Simulation summary

crystal & system & theory & remark & minimum O–Al bond length [Å] & d_max(O–Al) [Å] & H···A distance as acceptor A in O–H···A [Å] \\
\hline
a-Al2O3 (7.2 OH/nm²) & surface O atom (bonded to 3 Al; accepting an H bond from O; 2.9 Å below the adsorbate-free surface's top heavy atom) beside intact adsorbed AlHMe2, coverage 0.90 × 10¹⁴ cm⁻² & r2SCAN+rVV10 & one small patch, and a learned potential made the glass; the surface is metastable, as it has a lower form; a bond of the surface opens & 1.77 & 1.92 & 1.64 \\